When CuFOPb in P4/nmm, #129 is calculated with SevenNet-0 (machine-learned potential), the formation enthalpy is -1.05 eV/atom.
When the Zr-Pt-Cu compound Zr$_2$PtCu in P4/mmm, #123 is calculated with LDA (remark: doubtful: it includes the strain energy of another functional's geometry), the formation enthalpy is -0.52 eV/atom.